Formula & Theory & Remark & Dissociation energy D_0 [eV] \\
\hline
reaction RuO2⁺(g) → RuO⁺(g) + O(g) & ωB97M-V//ωB97X-D3(BJ) & not checked against measurements; unsure, as CCSD(T) disagrees; a ground state's spin is unsure & 3.49 \\
unimolecular decomposition RhO(OH)2⁻ → O + Rh(OH)2⁻ in vacuum & ωB97M-V//ωB97X-D3(BJ) & not checked against measurements; unsure, as CCSD(T) disagrees; a ground state's spin is unsure & 3.76 \\
gas-phase dissociation SnMe3(O2CH)⁺ → SnMe2(O2CH)⁺ + CH3 & ωB97M-V//ωB97X-D3(BJ) & not checked against measurements & 0.52 \\
gas-phase cleavage of Ir(SiH3)(CO)2⁺ into Ir(CO)2 and SiH3 with charge retention on SiH3 & ωB97M-V//ωB97X-D3(BJ) & not checked against measurements; includes a large, rough spin-orbit shift & 2.88 \\
gas-phase dissociation RuCpCl(CO)2⁻ → RuCpCl(CO)⁻ + CO & ωB97M-V//ωB97X-D3(BJ) & not checked against measurements & 0.77 \\
gas-phase fragmentation of the Rh(CO)3(NO)⁻ anion to Rh(CO)3⁻ and neutral NO & ωB97M-V//ωB97X-D3(BJ) & not checked against measurements; the double hybrid and the other functionals disagree & 0.52 \\
the gas-phase dissociation WO2(OH)2⁻ → WO(OH)2⁻ + O & ωB97M-V//ωB97X-D3(BJ) & not checked against measurements & 7.11 \\
the gas-phase dissociation Nb(SH)5⁺ (rearranged) → Nb(SH)4 + SH⁺ & ωB97M-V//ωB97X-D3(BJ) & not checked against measurements & 4.07 \\